First-principles data

| Formula | Space group | Case | Theory | Remark | Result | observed |
|---|---|---|---|---|---|---|
| β-Al0.75In0.25GaO3–β-Al1.5In0.25Ga0.25O3 heterointerface grown on β-AlGaO3(010) | - | - | a dielectric-dependent hybrid + SOC | this method failed a lab check: barrier for holes | barrier height for holes going from β-Al0.75In0.25GaO3 to β-Al1.5In0.25Ga0.25O3 0.236 eV | - |
| YB12(110)/GaP(110) interface | - | - | r2SCAN+rVV10 | - | shortest interfacial contact distance 1.91 Å; interface dipole barrier -0.634 eV | - |
| YCuIn | P-62m | - | r2SCAN | - | theoretical density 7.07 g cm⁻³; energy above the lowest-energy combination of other phases -37 meV per atom; cohesive energy 3.97 eV per atom; total DOS at the Fermi energy 0.37 per eV per atom | - |
| P63/mmc Ti(10-10) on R-3m AgInO2(01-12) | - | - | r2SCAN+rVV10 with HSE06 band edges | this method failed a lab check: a barrier's change between two metals on one substrate | ΦBn -0.415 eV; ΦBp 2.03 eV | - |
| BaZnF4(010)/ScAl3N4(010) [wurtzite (11-20)] interface | - | - | r2SCAN+rVV10 | - | work of separation W_sep 0.799 J/m2; shortest interfacial contact distance 1.81 Å; interface dipole barrier -0.287 eV | - |
| Mo(110) on a LaAlO3(11−20) substrate | - | - | r2SCAN+rVV10 | - | equilibrium interfacial distance d0 1.81 Å | - |
| ScF3(110)/ZnSe(110) interface | - | - | r2SCAN+rVV10 | - | work of separation W_sep 0.815 J/m2; shortest interfacial contact distance 2.03 Å; interface dipole barrier 1.37 eV | - |
| tetragonal MoO2(100)/hexagonal BN(0001) interface | - | - | r2SCAN+rVV10 | this method failed a lab check: work of separation | work of separation W_sep 0.259 J/m2 | - |
| AlGaO3 in contact with GaN | - | - | r2SCAN with hybrid band edges | a learned potential made the glass | valence-edge offset (barrier for holes) 1.45 eV | - |
| HfSiO4 covered by BaGa | - | - | r2SCAN with HSE06 band edges | a learned potential made the glass; doubtful | ΦBp 5.12 eV | - |
| Fm-3m NaF(100) on I4/mcm KInTe2(211) | - | - | r2SCAN+rVV10 with HSE06 band edges | - | barrier height for holes going from NaF to KInTe2 -4.28 eV; barrier height for electrons going from KInTe2 to NaF 2.95 eV | - |
| AlSc2O | P6_3/mmc | partner: Mg(0001) | r2SCAN | - | work of adhesion Wad on Mg(0001) (r2SCAN) 1.46 J/m2 | - |
| Ca0.5Pb0.5HfO3–CaSnO3 heterointerface grown on TbScO3(001) | - | - | a dielectric-dependent hybrid + SOC | this method failed a lab check: barrier for electrons | barrier height for electrons going from Ca0.5Pb0.5HfO3 to CaSnO3 -1.05 eV | - |
| Co2FeAl(100)/Ba2SnO4(001) interface | - | - | r2SCAN+rVV10 | - | shortest interfacial contact distance 2.01 Å; interface dipole barrier 3.16 eV | - |
| BaAl2O4(0001) deposited on CdTe(110) | - | - | r2SCAN+rVV10 with HSE06 band edges | - | barrier height for holes going from BaAl2O4 to CdTe -2.47 eV; barrier height for electrons going from CdTe to BaAl2O4 1.88 eV | - |
| diantimony trioxide | R-3c | - | r2SCAN | - | enthalpy of formation -1.3 eV per atom | Sb4O6 (senarmontite, cubic, Fd-3m): formation enthalpy = -336.8 kcal/mol |